Calculated properties

r²SCANh gives Ag2 O6 Te1 Zn2 in #12 a calculated band gap of 1.96 eV.

HSEsol predicts that Ag1 Br2 K1 in #63 has a calculated band gap of 3.15 eV.